When Fe on In's site in bixbyite In2O3 (Ia-3) (charge 0, spin 5/2, on the In site with 6 O at a mean 2.19 Å, about C2 symmetry, nucleus: In with 6 O at 2.17 to 2.21 Å, 3.8 Å from the atom with the most spin, mean of 2 alike) is calculated with r²SCAN on HSE06 geometries, the quadrupole coupling eQVzz/h of ¹¹⁵In is 140 MHz and the net spin on the atom (in its Voronoi cell) is 0.003 electrons. When indium vacancy with incorporated hydrogen near the interface between amorphous Al2O3 and the amorphous In3GaZn2O8 beneath it (2.3 angstroms inside the In3GaZn2O8 (amorphous) from interface 1) is calculated with HISS (remark: one site in one model; the passivant doesn't stay bonded at the defect; the same calculation in HSE06 missed its lab check), the transition level above valence band of amorphous In3GaZn2O8 (+1/0) is 1.70 eV. We ran r2SCAN meta-GGA on Cl impurity at the Σ7 (321)[-111] symmetric tilt grain boundary of face-centered cubic Ir (Ir-site substitution, d = 1.8 Å from the GB plane, GB area per solute 0.83 nm²) (remark: this method missed its lab check) and found that its segregation energy from a substitutional site in bulk Ir (negative if bound) is -1.42 eV. We ran ωB97M-V//ωB97X-D3(BJ) on the gas-phase dissociative electron attachment e⁻ + TaCl4I → TaCl3I⁻ + Cl (remark: not checked against measurements) and found that its thermochemical threshold energy at 0 K is 1.32 eV. We ran r2SCAN meta-GGA on a Zn atom (bonded to 4 O; 3.99 Å from the defect) at an O vacancy holding one H (charge +1; as H on metal; the missing O was bonded to 3 In and 1 Zn; nearest metals In at 2.0 Å, In at 2.4 Å, In at 2.5 Å, Zn at 2.9 Å and In at 3.4 Å) in In-Ga-Zn oxide (amorphous, 5:1:3 metal atomic ratio) (remark: not checked against measurements; a learned potential made the glass; the structure isn't a minimum in HSE06; without the cell's charged background, about 0.2 eV higher per unit of positive charge; with the core hole its sign may differ) and found that its initial-state Zn 1s binding-energy shift (relative to its element's mean in the defect-free film) is 0.00 eV and its initial-state Zn 1s binding-energy shift (relative to the same atom without the defect) is -0.09 eV. We ran RPBE//r²SCAN+rVV10 on the reaction Si* + F* + Hdmae(g) → Si(dmae)* + HF(g) (dmae = 2-dimethylaminoethoxide) at a top Si atom (originally bonded to 3 O and 1 F) on low-cristobalite SiO2(101) with 4.9 F per nm² (1.63 nm² slab cell) (remark: not checked against measurements) and found that its reaction energy of the ligand's uptake is 0.94 eV. When Ru diffusing by the vacancy mechanism in cubic ZrC (Fm-3m, #225) (C-site substitutional–vacancy pair, vacancy also on the C site) is calculated with PBEsol on r²SCAN geometries (remark: not checked against measurements; activation energies built on it missed their lab check), the migration barrier (in all three dimensions) is 2.24 eV and the top of the highest hop in which the guest moves (above the lowest guest-vacancy pair) is 0.24 eV. When single Ti atom on suspended single-layer 1T-ZrS2 with one V_S in the top face is calculated with r²SCAN+rVV10 (remark: this method missed its lab check; a lower state that displaces an atom of the sheet isn't counted; a site away from the opening is lower), the binding energy (at its deepest site, against the free atom, positive if bound) is 4.77 eV, the energy relative to bulk Ti (at its deepest site) is 0.10 eV and the energy relative to an adatom on the pristine sheet (at its deepest site) is -0.18 eV. We ran RPBE on the C54 TiSi2(001)/S/C54 TiSi2(001) stack with an interfacial S coverage of 6.8 atoms/nm² (order: bottom to top, close-packed rows: parallel, axis convention: a < b < c) (remark: the same calculation in r2SCAN missed its lab check; an idealized interface; the parted faces rebuild; a lower structure may exist) and found that its work of separation (at the weakest cut) is 0.65 J/m². We ran r2SCAN meta-GGA on interfacial P in the Ru(0001)/Ti-TiN(111) coincidence interface (Ti-terminated TiN) (one solute per 1.01 nm² of interface, lattice-matched at 16:13 surface cells with a 13.9° twist, mismatch strain of 0.3% and 0.3% taken up by TiN) (remark: not checked against measurements; an idealized interface, with no sites tried inside the TiN) and found that its segregation energy from a substitutional site in bulk Ru (negative if bound) (most stable site) is -1.39 eV. We ran PBEsol on rescaled r²SCAN geometries (VASP) on N solute atom at an Si lattice site, coherent TB on (111), in cubic Si (Fd-3m, #227) (q = +1, with respect to the same defect in the bulk) (remark: not checked against measurements) and found that its site energy (1.2 Å from the fault's middle, in hexagonal stacking) is -0.004 eV, its site energy (2.0 Å from the fault's middle, in cubic stacking) is -0.006 eV and its site energy (5.1 Å from the fault's middle, in cubic stacking) is -0.002 eV. When an In atom (neighbours O at 2.04, 2.16, 2.18, 2.21, 2.21 and 2.30 Å; nearest metal Ga at 2.98 Å; 4.09 Å from the defect) at interstitial H (charge 0; as H on metal; nearest metals Zn at 1.6 Å, Ga at 2.5 Å, Zn at 2.8 Å, Ga at 3.0 Å and In at 3.2 Å) in In-Ga-Zn oxide (amorphous, 1:3:2 metal atomic ratio) is calculated with HSE06 on r²SCAN geometries (remark: a learned potential made the glass; the structure isn't a minimum in HSE06; this form is never the stable one in HSE06), the net s spin on the atom (in its PAW sphere) is -0.001 electrons, the net p spin on the atom (in its PAW sphere) is 0.000 electrons and the net d spin on the atom (in its PAW sphere) is 0.001 electrons. When a free-standing 1.71 nm thick (0001) film of Ru (P63/mmc) (8 atomic layers, with 7.9 O atoms/nm² adsorbed in an ordered layer on the top face) is calculated with r2SCAN meta-GGA (remark: not checked against measurements), the adsorption energy per O atom (against ½ O2, negative if bound, without zero-point energy) is -2.83 eV. We ran HISS on Sb on Ga's site in InGaZnO4 (P2/m) (with its cations ordered, net spin 1 μB at charge +1 and 0 μB at charge 0) (remark: one charge is never the lowest (negative U); such barriers missed their lab check, and real ones can be far lower) and found that its classical capture barrier from the configuration-coordinate curves (electron capture at charge +1) is 0.02 eV, its Marcus capture barrier (electron capture at charge +1) is 0.03 eV, its classical capture barrier from the configuration-coordinate curves (hole capture at charge 0) is 0.57 eV and its Marcus capture barrier (hole capture at charge 0) is 0.60 eV. We ran PBEsol (partly with r²SCAN force constants) + T-matrix and Boltzmann transport on Zr on Ge's site in zinc-blende GeSi (F-43m) (ordered model, neutral, Zr relaxed off the site) (remark: the same calculation in r2SCAN missed its lab check; from a small supercell, whose images affect the defect strongly; the real, disordered material conducts heat much less well) and found that its threshold defect concentration (lowering the lattice thermal conductivity at 300 K by 10%) is 2.7e+18 cm⁻³ and its threshold defect concentration (lowering the lattice thermal conductivity at 300 K by 50%) is 4.1e+19 cm⁻³. When the gas-phase dissociative ionization e⁻ + ScH → Sc + H⁺ + 2 e⁻ is calculated with r²SCAN-D4//ωB97X-D3(BJ) (remark: not checked against measurements; a ground state's spin is unsure), the thermochemical threshold energy at 0 K is 16.17 eV.